Computed values

wurtzite zinc(II) oxide, vanadium incorporated on the zinc sublattice, charge +1, spin 1, about C3v symmetry, nucleus: Zn with 4 O at 1.95 to 2.02 Å, 3.27 Å from the atom with the most spin, mean of 6 alike / HSE06 hybrid DFT (remark: the isotropic part lacks core polarization) / isotropic hyperfine coupling constant of ⁶⁷Zn: 2.68 MHz / axial hyperfine parameter b(⁶⁷Zn) (where A∥ = a + 2b): 0.20 MHz
the reaction Hf(HF)NF3* → HfNF3* + HF* on Hf/N-terminated HfN(100) / optB88-vdW//rev-vdW-DF2 (remark: the same calculation in rev-vdW-DF2 missed its lab check; freeing the products takes more than this barrier; a reactant or product has no intact minimum) / energy barrier for the surface reaction from the adsorbed initial state: 0.45 eV
hexagonal carborundum (space group P63mc, No. 186), Si in an interstitial site at the C core of the sessile vacancy-type Frank partial, 4H, 1/4[0001] Burgers vector, ⟨11-20⟩ line, (0001) fault, lowest core configuration found, one defect per 12.3 Å of dislocation line / r2SCAN meta-GGA (remark: not checked against measurements) / charge transition level ε(+2/+1) at the dislocation core, relative to the bulk VBM: 0.71 eV / charge transition level ε(+1/0) at the dislocation core, relative to the bulk VBM: 1.35 eV / charge transition level ε(+3/+2) in the bulk, relative to the VBM: 0.53 eV / charge transition level ε(+2/0) in the bulk, relative to the VBM: 1.81 eV
rearranged amorphous SiO2 with free OH groups after adsorption of 1.4 HF/nm², 1.45 nm² surface cell / rev-vdW-DF2//r2SCAN+rVV10 (remark: a rebuilt layer, which a real surface needn't reach; one patch of a glass that a learned potential made) / vacuum-level shift ΔE_vac from the unmodified surface, with the slab-interior potential as reference: 0.07 eV
bare (001) surface of monoclinic HfO2, surface Hf atom (bonded to 4 O and 2 H, and to Si of the adsorbate; 0.8 Å below the adsorbate-free surface's top heavy atom) beside intact adsorbed trisilylamine, 0.95 nm⁻² coverage / HSE06 ΔSCF on r2SCAN+rVV10 geometries (remark: its lab check passed, but had no case like this; the surface is metastable, as it has a lower form; at best metastable, as a reacted form is lower; a bond of the surface opens; less sure for a transition metal in a compound) / Hf 4f7/2 chemical shift referenced to the substrate's own Hf 4f7/2 line: -0.14 eV
reaction NiCp2* → Ni(Cp)* + (Cp)* on Ni/Si-terminated NiSi(111) precovered with 2.6 H per nm², surface cell area 1.54 nm² / harmonic transition-state theory on rev-vdW-DF2 (remark: this method missed its lab check on clean surfaces' barriers; any barrier to entering the layer is left out; DFT didn't follow the whole path; may be too fast, as any rise to the separated fragments isn't counted) / log₁₀ of the reaction probability per gas-surface collision at 300 °C, without blocking by the layer: -5.2
V_O near the Si2N2O/Si(001) interface, 4.0 Å deep in the a-Si2N2O layer measured from interface 1, bonded to 2 Si / HSE06 hybrid DFT (remark: one site in one model) / net spin polarization N↑ − N↓ in charge state 0: 0.00 μ_B / minimum Si–Si distance across the vacancy (q = 0): 2.55 angstrom
clean (100) surface of tungsten, one impact of a neutral 25 eV He atom, incidence: normal, impact parameters: 0.90 Å (first-layer W) and 1.31 Å (W, 1.5 Å deep), slab temperature: 0 K, depth origin: topmost host atom, positive downward / r2SCAN molecular dynamics (remark: one trajectory, not a mean) / depth of the projectile at t = 311.8 fs: 6.47 angstrom
amorphous oxide with a metal composition of In:Ga:Zn = 1:2:1, O atom (bonded to 3 Ga; 3.28 Å from the defect) at an O vacancy holding one H (charge +1; as H on metal; the missing O was bonded to 2 Ga and 1 Zn; nearest metals Ga at 1.7 Å, Zn at 2.2 Å, Ga at 2.9 Å, Ga at 3.0 Å and Zn at 3.3 Å) / r2SCAN meta-GGA (remark: such values missed their lab check; a learned potential made the glass; includes a lasting rearrangement of the glass) / ¹⁷O quadrupole coupling C_Q (eQV_zz/h): 4.02 MHz / electric field gradient asymmetry parameter: 0.42
third transition structure for aqueous oxidation of the Al-N bond in Al(OH)2(H2O)-NH2 (AlN cluster) by Br2, 3 further explicit waters, etchant at 1 mol/L, multistep oxidation; at this point: Al-N breaks / ωB97M-V/SMD//B3LYP-D4 (remark: a structure keeps a stray imaginary mode) / Wiberg bond index of the Al–N bond to the leaving group: 0.08 / IAO partial charge of the central Al: 1.56 e / leaving N atom charge (IAO): -0.69 e
amorphous Ga-Zn oxide (Ga:Zn = 2:1), O atom (bonded to 2 Ga and 1 Zn; 2.91 Å from the defect) at an O vacancy (charge 0; the missing O was bonded to 2 Ga and 1 Zn; nearest metals Ga at 1.5 Å, Ga at 1.6 Å, Zn at 3.3 Å, Ga at 3.3 Å and Ga at 3.5 Å) / LAK on r2SCAN geometries (remark: such values missed their lab check; a learned potential made the glass) / ¹⁷O quadrupole coupling C_Q (eQV_zz/h): 2.91 MHz
one B atom + pristine 1L-WS2 (1H phase, no substrate), transition-state structure for through-plane transport / r2SCAN+rVV10 (remark: bonds of the sheet break open) / wavenumber of the guest's highest vibration in the harmonic approximation (sheet immobilised): 821 cm⁻¹ / harmonic frequency of the adsorbate's 2nd highest mode (frozen substrate): 684 cm⁻¹ / harmonic vib. freq. of the guest (3rd highest, fixed host): 424 cm⁻¹